Computed values

crystal & case & method & remark & result \\
\hline
amorphous In-Ga oxide (In:Ga = 1:2) & O atom (bonded to 2 In and 2 Ga; 3.16 Å from the defect) at an O vacancy holding one H (charge +1; as H on metal; the missing O was bonded to 3 Ga; nearest metals Ga at 1.6 Å, Ga at 2.8 Å, Ga at 2.9 Å, In at 3.1 Å and Ga at 3.5 Å) & DFT (r2SCAN) & such values missed their lab check; a learned potential made the glass; the sign means little, as η is near 1 & oxygen-17 quadrupolar coupling C_Q 1.78 MHz; quadrupole asymmetry parameter η 0.94 \\
a-GaZnO (Ga:Zn = 2:1) & O atom (bonded to 2 Ga and 1 Zn; 2.93 Å from the defect) at an O vacancy (charge 0; the missing O was bonded to 3 Ga; nearest metals Ga at 1.4 Å, Ga at 1.9 Å, Ga at 2.7 Å, Zn at 3.2 Å and Ga at 3.5 Å) & LAK on r2SCAN geometries & such values missed their lab check; a learned potential made the glass & oxygen-17 quadrupolar coupling C_Q 4.37 MHz \\
amorphous In-Zn oxide (In:Zn = 5:1) & O atom (bonded to 4 In; 2.68 Å from the defect) at interstitial H (charge +1; as a hydroxyl; nearest metals In at 2.6 Å, In at 2.8 Å, In at 2.9 Å, In at 2.9 Å and In at 3.1 Å) & LAK on r2SCAN geometries & such values missed their lab check; a learned potential made the glass & oxygen-17 quadrupolar coupling C_Q 3.09 MHz \\
amorphous In-Zn oxide (In:Zn = 1:3) & O atom (bonded to 3 In and 1 Zn; to 2 In and 2 Zn without the defect; 3.13 Å from the defect) at an O vacancy holding one H (charge +1; as H on metal; the missing O was bonded to 3 In and 1 Zn; nearest metals In at 2.0 Å, In at 2.3 Å, Zn at 2.6 Å, In at 2.7 Å and In at 3.6 Å) & HSE06 on r2SCAN geometries & such values missed their lab check; a learned potential made the glass; the sign means little, as η is near 1 & oxygen-17 quadrupolar coupling C_Q -3.10 MHz \\
a-InGaO (In:Ga = 1:1) & O atom (bonded to 3 Ga; 2.35 Å from the defect) at an O vacancy holding two H (charge 0; as two H on metals; the missing O was bonded to 2 In and 2 Ga; nearest metals Ga at 2.2 Å, Ga at 2.2 Å, In at 2.3 Å, In at 2.8 Å and In at 3.4 Å) & HSE06 on r2SCAN geometries & such values missed their lab check; a learned potential made the glass & oxygen-17 quadrupolar coupling C_Q 6.26 MHz \\
non-crystalline In–Ga–Zn oxide with [In]:[Ga]:[Zn] = 3:2:1 & O atom (bonded to 2 In and 1 Ga at 1.81 to 2.13 Å), non-defective cell, melt-quench realization 4 & LAK on r2SCAN geometries & such values missed their lab check; a learned potential made the glass & oxygen-17 quadrupolar coupling C_Q 5.00 MHz \\
amorphous In-Ga-Zn oxide (In:Ga:Zn = 4:1:1) & O atom (bonded to 4 In; 3.44 Å from the defect) at an O vacancy with one H 4.2 Å away (charge -1; as H on metal; the missing O was bonded to 1 In and 2 Ga; the metals nearest to the vacant site are Zn at 1.7 Å, In at 1.8 Å, In at 2.3 Å, In at 2.4 Å and Ga at 3.5 Å) & LAK on r2SCAN geometries & such values missed their lab check; a learned potential made the glass; metals trap two of the electrons, and in HSE06 such forms are almost never as stable as charge +1 & oxygen-17 quadrupolar coupling C_Q 0.68 MHz \\
amorphous In-Ga oxide (In:Ga = 1:5) & O atom (bonded to 1 In and 2 Ga; 2.80 Å from the defect) at interstitial H (charge +1; as a hydroxyl; nearest metals Ga at 2.3 Å, Ga at 2.5 Å, Ga at 2.6 Å, Ga at 2.7 Å and Ga at 2.9 Å) & LAK on r2SCAN geometries & such values missed their lab check; a learned potential made the glass & oxygen-17 quadrupolar coupling C_Q 4.23 MHz \\
non-crystalline In–Ga–Zn oxide with [In]:[Ga]:[Zn] = 1:2:1 & O atom (bonded to 2 In, 1 Ga and 1 Zn at 2.01 to 2.23 Å), non-defective cell, melt-quench realization 7 & r2SCAN with semicore states & such values missed their lab check; a learned potential made the glass & oxygen-17 quadrupolar coupling C_Q -2.05 MHz \\
reduced-density amorphous InGaZnO$_{4}$ (ρ = 5.53 g cm⁻³) & O atom (bonded to 2 In and 2 Zn; 3.28 Å from the defect) at an O vacancy with one H 3.2 Å away (charge -1; as H on metal; the missing O was bonded to 3 In and 1 Ga; the metals nearest to the vacant site are Zn at 1.4 Å, In at 1.8 Å, In at 2.3 Å, Ga at 3.0 Å and Ga at 3.5 Å) & DFT (r2SCAN) & such values missed their lab check; a learned potential made the glass; metals trap two of the electrons, and in HSE06 such forms are almost never as stable as charge +1; includes a lasting rearrangement of the glass & oxygen-17 quadrupolar coupling C_Q 2.73 MHz; quadrupole asymmetry parameter η 0.88 \\
amorphous In-Ga-Zn oxide (In:Ga:Zn = 2:3:1) & O atom (bonded to 1 In, 1 Ga and 1 Zn at 1.86 to 2.13 Å), defect-free, quenched sample 6 & r2SCAN with semicore states & such values missed their lab check; a learned potential made the glass & oxygen-17 quadrupolar coupling C_Q -1.94 MHz \\
non-crystalline In–Ga–Zn oxide with [In]:[Ga]:[Zn] = 5:1:6 & O atom (bonded to 4 Zn at 1.89 to 2.04 Å), non-defective cell, melt-quench realization 7 & r2SCAN with semicore states & such values missed their lab check; a learned potential made the glass & oxygen-17 quadrupolar coupling C_Q 1.70 MHz \\
amorphous In-Ga-Zn oxide (In:Ga:Zn = 3:1:1) & O atom (bonded to 3 In and 1 Ga at 1.87 to 2.35 Å), defect-free, quenched sample 7 & LAK on r2SCAN geometries & such values missed their lab check; a learned potential made the glass & oxygen-17 quadrupolar coupling C_Q 3.14 MHz \\
a-InZnO (In:Zn = 2:1) & O atom (bonded to 4 In; 3.16 Å from the defect) at an O vacancy with one H 3.7 Å away (charge -1; as H on metal; the missing O was bonded to 1 In and 2 Zn; the metals nearest to the vacant site are Zn at 1.7 Å, In at 1.8 Å, Zn at 1.8 Å, Zn at 3.0 Å and In at 3.4 Å) & DFT (r2SCAN) & such values missed their lab check; a learned potential made the glass; it may ionize in a larger cell; metals trap two of the electrons, and in HSE06 such forms are almost never as stable as charge +1 & oxygen-17 quadrupolar coupling C_Q 2.30 MHz; quadrupole asymmetry parameter η 0.21 \\
non-crystalline In–Ga–Zn oxide with [In]:[Ga]:[Zn] = 2:1:2 & O atom (bonded to 1 In, 1 Ga and 1 Zn at 1.81 to 2.11 Å), non-defective cell, melt-quench realization 6 & r2SCAN with semicore states & such values missed their lab check; a learned potential made the glass & oxygen-17 quadrupolar coupling C_Q 4.71 MHz \\
a-InGaO (In:Ga = 2:1) & O atom (bonded to 3 In and 1 Ga; 2.89 Å from the defect) at interstitial H (charge +1; as a hydroxyl; nearest metals Ga at 2.6 Å, In at 2.7 Å, In at 2.8 Å, In at 2.8 Å and Ga at 3.1 Å) & LAK on r2SCAN geometries & such values missed their lab check; a learned potential made the glass; the sign means little, as η is near 1 & oxygen-17 quadrupolar coupling C_Q 2.22 MHz \\